Mo2SSe2Te (P3m1) (+1.5% biaxial strain in the (0001) plane) was studied in PBE+D3(BJ), where its cell length a equals 3.348 Å, its unit-cell parameter c equals 12.71 Å, its density equals 6.858 g/cc, its average nearest-neighbor distance ⟨d_NN⟩ equals 2.532 Å, its minimum first-shell coordination distance d_min of Te equals 2.714 Å and its longest Te–X distance (X = first-shell neighbor) equals 2.714 Å.
Pt3TeSe5 (P31m) was studied in GGA-PBEsol, where its cell length a equals 6.602 Å, its unit-cell parameter c equals 4.936 Å, its density equals 9.873 g/cc and its average nearest-neighbor distance ⟨d_NN⟩ equals 2.536 Å.